First-principles data

| crystal | theory | remark | result |
|---|---|---|---|
| TeO$_{3}$ (01-12)/RuAl$_{2}$ (001) interface, fit 2 | r2SCAN+rVV10 with HSE06 band edges | - | valence band offset (TeO$_{3}$ relative to RuAl$_{2}$) -3.61 eV; conduction band offset (TeO$_{3}$ relative to RuAl$_{2}$) -1.06 eV |
| BaTiSi$_{3}$O$_{9}$ (0001)/CuInSe$_{2}$ (101) interface | r2SCAN+rVV10 with HSE06 band edges | - | valence band offset (BaTiSi$_{3}$O$_{9}$ relative to CuInSe$_{2}$) -3.51 eV; conduction band offset (BaTiSi$_{3}$O$_{9}$ relative to CuInSe$_{2}$) 0.818 eV |
| NiO (100)/Mg$_{2}$NF (001) interface | r2SCAN+rVV10 with HSE06 band edges | - | valence band offset (NiO relative to Mg$_{2}$NF) -0.456 eV; conduction band offset (NiO relative to Mg$_{2}$NF) 0.500 eV |
| Pmc21 AlGaN2(100) [wurtzite (11-20)] on P4/nmm WO3(001) | r2SCAN+rVV10 with HSE06 band edges | - | valence band offset (AlGaN$_{2}$ relative to WO$_{3}$) 1.53 eV; conduction band offset (AlGaN$_{2}$ relative to WO$_{3}$) 4.26 eV |
| Pnma CaTiO3(010) on P4/nmm SnO(001) | r2SCAN+rVV10 with HSE06 band edges | - | valence band offset (CaTiO$_{3}$ relative to SnO) -2.32 eV; conduction band offset (CaTiO$_{3}$ relative to SnO) 1.36 eV |
| P63mc AlN(10-10) on Pnma CaH2(001) | r2SCAN+rVV10 with HSE06 band edges | - | valence band offset (AlN relative to CaH$_{2}$) -0.332 eV; conduction band offset (AlN relative to CaH$_{2}$) 1.18 eV |
| KHgF$_{3}$ (100)/SnO$_{2}$ (100) interface | r2SCAN+rVV10 with HSE06 band edges | - | valence band offset (KHgF$_{3}$ relative to SnO$_{2}$) 0.684 eV; conduction band offset (KHgF$_{3}$ relative to SnO$_{2}$) -0.00130 eV |
| LiBr (100)/Si (100) interface | r2SCAN+rVV10 with HSE06 band edges | - | valence band offset (LiBr relative to Si) -1.70 eV; conduction band offset (LiBr relative to Si) 3.32 eV |
| rhombohedral Ga$_{2}$O$_{3}$ (0001)/AlSb (111)B interface | r2SCAN+rVV10 with HSE06 band edges | - | valence band offset (Ga$_{2}$O$_{3}$ relative to AlSb) -3.74 eV; conduction band offset (Ga$_{2}$O$_{3}$ relative to AlSb) -0.656 eV |
| I-42d CaGeN2(110) on Fd-3m C(110) | r2SCAN+rVV10 with HSE06 band edges | - | valence band offset (CaGeN$_{2}$ relative to C) 0.340 eV; conduction band offset (CaGeN$_{2}$ relative to C) -0.956 eV |
| HfO$_{2}$ (010) (Pbca)/monoclinic BiVO$_{4}$ (010) interface | r2SCAN+rVV10 with HSE06 band edges | - | valence band offset (HfO$_{2}$ relative to BiVO$_{4}$) -1.09 eV; conduction band offset (HfO$_{2}$ relative to BiVO$_{4}$) 1.78 eV |
| MgTe$_{2}$ (110)/TiPtGe (110) interface | r2SCAN+rVV10 with HSE06 band edges | - | valence band offset (MgTe$_{2}$ relative to TiPtGe) -0.199 eV; conduction band offset (MgTe$_{2}$ relative to TiPtGe) 0.0392 eV |
| InGaO$_{3}$ (10-10)/Pd$_{3}$P$_{2}$S$_{8}$ (0001) interface, fit 2 | r2SCAN+rVV10 with HSE06 band edges | - | valence band offset (InGaO$_{3}$ relative to Pd$_{3}$P$_{2}$S$_{8}$) 0.237 eV; conduction band offset (InGaO$_{3}$ relative to Pd$_{3}$P$_{2}$S$_{8}$) 1.01 eV |
| CaCd$_{2}$As$_{2}$ (0001)/Si (100) interface, fit 3 | r2SCAN+rVV10 with HSE06 band edges | - | valence band offset (CaCd$_{2}$As$_{2}$ relative to Si) -0.268 eV; conduction band offset (CaCd$_{2}$As$_{2}$ relative to Si) -0.478 eV |
| InI (010)/hexagonal BN (0001) interface, fit 2 | r2SCAN+rVV10 with HSE06 band edges | - | valence band offset (InI relative to BN) 2.17 eV; conduction band offset (InI relative to BN) -1.93 eV |
| P63/mmc InGaO3(0001) on I41/amd YPO4(100) | r2SCAN+rVV10 with HSE06 band edges | - | valence band offset (InGaO$_{3}$ relative to YPO$_{4}$) 0.0700 eV; conduction band offset (InGaO$_{3}$ relative to YPO$_{4}$) -4.50 eV |
| Sr$_{3}$SiO (100)/ZnTe (110) interface | r2SCAN+rVV10 with HSE06 band edges | - | valence band offset (Sr$_{3}$SiO relative to ZnTe) 0.974 eV; conduction band offset (Sr$_{3}$SiO relative to ZnTe) -0.377 eV |
| R-3m NaHoS2(10-14) on P21/m ZrS3(001) | r2SCAN+rVV10 with HSE06 band edges | 4f levels left out | valence band offset (NaHoS$_{2}$ relative to ZrS$_{3}$) 1.04 eV; conduction band offset (NaHoS$_{2}$ relative to ZrS$_{3}$) 2.18 eV |
| FeSi (110)/Cu$_{2}$ZnSiTe$_{4}$ (110) interface, fit 2 | r2SCAN+rVV10 with HSE06 band edges | - | valence band offset (FeSi relative to Cu$_{2}$ZnSiTe$_{4}$) -0.524 eV; conduction band offset (FeSi relative to Cu$_{2}$ZnSiTe$_{4}$) 0.0537 eV |
| YN (100)/Ca$_{2}$ZnN$_{2}$ (001) interface | r2SCAN+rVV10 with HSE06 band edges | - | valence band offset (YN relative to Ca$_{2}$ZnN$_{2}$) 0.0429 eV; conduction band offset (YN relative to Ca$_{2}$ZnN$_{2}$) -0.491 eV |
| Li$_{2}$S (111)/hexagonal MoTe$_{2}$ (0001) interface | r2SCAN+rVV10 with HSE06 band edges | - | valence band offset (Li$_{2}$S relative to MoTe$_{2}$) -0.468 eV; conduction band offset (Li$_{2}$S relative to MoTe$_{2}$) 2.65 eV |
| SrZnO$_{2}$ (001)/rhombohedral InSe (0001) interface | r2SCAN+rVV10 with HSE06 band edges | - | valence band offset (SrZnO$_{2}$ relative to InSe) -0.283 eV; conduction band offset (SrZnO$_{2}$ relative to InSe) 2.45 eV |
| Pnma K2SO4(100) on R-3m Sb2Te3(0001) | r2SCAN+rVV10 with HSE06 band edges | - | valence band offset (K$_{2}$SO$_{4}$ relative to Sb$_{2}$Te$_{3}$) -1.71 eV; conduction band offset (K$_{2}$SO$_{4}$ relative to Sb$_{2}$Te$_{3}$) 5.66 eV |
| FeP$_{2}$ (001)/cubic ZrO$_{2}$ (110) interface, fit 2 | r2SCAN+rVV10 with HSE06 band edges | - | valence band offset (FeP$_{2}$ relative to ZrO$_{2}$) 2.52 eV; conduction band offset (FeP$_{2}$ relative to ZrO$_{2}$) -0.861 eV |